{"compound": "Ir3CoCu2Al6", "space_group": "Pmm2", "system": "Au substituting for Cu (14-fold site), 1 in 8", "method": "PBEsol", "lattice constant a [Å]": 2.927, "unit cell dimension b [Å]": 4.219, "lattice parameter c [Å]": 12.69, "average distance from the dopant site to its 14 nearest neighbors [Å]": 2.798, "atomic volume change ΔΩ/Ω0 [%]": 0.852}
{"compound": "In3Al2P5", "space_group": "C2/m, #12", "system": "Si_Al, 1/6 substitution", "method": "vdW-DF2", "remark": "doubtful: the cells may differ in a second way, such as a distortion that only some of them made, so their differences needn't come from the stated change", "near-Fermi-level density of states (DOS, window half-width ≈ 0.4 eV) [states/eV per atom]": 0.299}
{"compound": "Pd3MnPtNi7", "space_group": "Pmm2", "method": "PBEsol", "magnetic moment [μB/atom]": 0.77}
{"compound": "Li4Sr4BiSb3", "space_group": "I4mm, #107", "method": "PBEsol", "polycrystalline shear wave velocity [km s⁻¹]": 2.257, "Debye temperature from elastic constants [K]": 246.8}
{"compound": "Co2PtCu4Al3", "space_group": "P3m1, #156", "system": "Ni_Cu (site 4 of 4), 1/12 substitution", "method": "MACE-MPA-0 (machine-learned potential)", "substitution energy [eV]": -0.06}
{"compound": "Ba4AsBr5", "space_group": "Immm, #71", "system": "(100) surface, 9.7 Å thin film", "method": "r2SCAN+rVV10", "electron affinity χ [eV]": 1.89}
{"compound": "PdAu2Sn6", "space_group": "C2/m, #12", "method": "HSE06", "remark": "doubtful: it includes the strain energy of another functional's geometry", "E_form [eV/atom]": -0.11}
{"compound": "YPdNiIn", "system": "(110) film, about 9 Å thick, with Pb for the outermost In", "method": "HSE06", "work function [eV]": 3.29}
{"compound": "RuPdAs", "space_group": "F-43m, #216", "method": "LDA", "near-Fermi-level density of states (DOS, window half-width ≈ 0.2 eV) [states/eV per atom]": 0.463, "mean Fermi velocity ⟨vF⟩ [10⁵ m/s]": 6.260}
{"compound": "C15 TaCo2", "space_group": "Fd-3m", "system": "Ru substituting for Ta, 1 in 8", "method": "PBEsol", "substitution energy [eV]": 0.34}
{"compound": "In2GaTe2Se", "space_group": "Imm2, #44", "system": "(100) surface, 6.3 Å thin film", "method": "PET-OMAD-S (machine-learned potential)", "surface energy [J m⁻²]": 0.41}
{"compound": "ThRh2B2C", "space_group": "I4/mmm", "method": "r²SCAN", "V/N [Å³/atom]": 12.7}